Simulation summary

Crystal, Symmetry, System, Theory, Magnetic moment per atom [μB per atom]
Co3Mn, I4/mmm, "(100) slab, 8.6 Å thick film", r2SCAN, 2.22